Calculated properties

Rb3TlO3 (space group P21/c), O vacancy
functional: r2SCAN, against HSE06's band edges
oxygen vacancy donor level below the conduction band minimum: 1.34 eV
energy separation between the deepest defect level and the nearest band edge: 1.34 eV